With r²SCAN, we obtain for cubic Ba1 Pt63 (Fm$\bar{3}$m) (remark: the magnetic order is undecided) a net moment of 0.2 μB/atom.
With r²SCAN, we obtain for orthorhombic Au5 Mg1 Ra3 (Pmmn) an energy of formation of -0.7 eV/atom.
With an optimally tuned hybrid (PBE-based), we obtain for monoclinic Cu3 Mg2 O6 Sb1 (C2/m) a tuned share of exact exchange at short range of 26.6 % and a spread of the Wannier function that it's tuned on of 1.06 Å².
Calculations on tetragonal S1 Sc2 Ta2 Ti1 (P4/nmm) with GGA-PBEsol yield a bulk modulus of 100 GPa.
Calculations on orthorhombic ordered Hg$_{0.25}$Zn$_{0.75}$S (Pmn2$_1$) with r2SCAN+rVV10 yield a shear modulus of 28 GPa and a Young's modulus of 75 GPa.
Calculations on cubic Bi1 Na1 S2 (Fd$\bar{3}$m) with r²SCAN yield a density of 5.16 g/cm³, an energy above competing phases of -94 meV/atom and a cohesive energy of 3.19 eV/atom.
With r2SCAN+rVV10, we obtain for rhombohedral F6 Li1 Nb1 (R$\bar{3}$) a shear modulus of 23 GPa and a Young's modulus of 51 GPa.
With learned potential, on a structure that it relaxed and DFT didn't, we obtain for the (0001) face of hexagonal Rh1 Sn1 (P6/mmm) an adsorption energy of CO by a learned potential, on a structure that it relaxed and DFT didn't of -1.85 eV.